Simulation summary

compound	space group	functional	V/N [A^3/atom]
CaFe2O4-type Sc2SrO4	-	DFT-PBEsol	12.2
AlDy2S	Cmcm	r2SCANh	22.7